formula  symmetry  case  theory  remark  result
UZn₂P₂O₁₀  C2/m  -  HISS  -  computed bandgap energy 5.1 eV
C2N2  Pbca  at 0.5 GPa  r²SCAN+D3(BJ)  -  harmonic average of the effective mass of holes over crystal directions 2.699 m_0
Ga₂Al₂BP₅  R3m  -  r²SCAN  -  electron band mass 0.22 m_0
Rb₂Li₄UO₆  P3̄m1  -  GAM  doubtful  harmonic average of the effective mass of holes over crystal directions 2.191 m_0